Calculations on CH₃OH* → CH₂OH* + H* on Rh(111) precovered with 6.0 CO/nm² (simulation cell of 1.01 nm² in the surface plane) with rev-vdW-DF2 (remark: this method missed its lab check on clean surfaces' barriers; any barrier to entering the layer is left out) yield a transition-state energy referenced to the vapour-phase reactant of -0.36 eV.